DFT results

Formula  Theory  Remark  Thermochemical onset at 0 K [eV]
the gas-phase ion-pair formation e⁻ + ClNO → NCl⁺ + O⁻ + e⁻  ωB97M-V//ωB97X-D3(BJ)  not checked against measurements  14.61